GGA-PBEsol gives AgNi [P4/mmm] (+2.4% uniaxial deformation along [001]) an atomic volume of 13.5 Å³/atom.
DFT-LDA gives Ge2BiGaTe5 [P3m1] (remark: doubtful: it includes the strain energy of another functional's geometry) an E_f of -0.11 eV atom⁻¹.
GGA-PBE gives TaWN₂ [Imm2] (applied [100]–[001] shear of +2.25%) a density of electronic states g(E) within roughly 0.2 eV on either side of the Fermi level of 0.355 states/eV per atom, a mean magnitude of the group velocity on the Fermi surface of 5.360 10⁵ m/s, a total energy per atom referenced to zero strain of 3.852 meV/atom and a shear stress of 5.088 GPa.
GGA-PBEsol gives Ba₂TiSnO₆ [P4/mmm] ((001) biaxial strain, ε = +1.5%) a total energy per atom referenced to zero strain of 5.500 meV/atom and a direction-averaged in-plane stress σ_ip (positive for tension) of 4.497 GPa.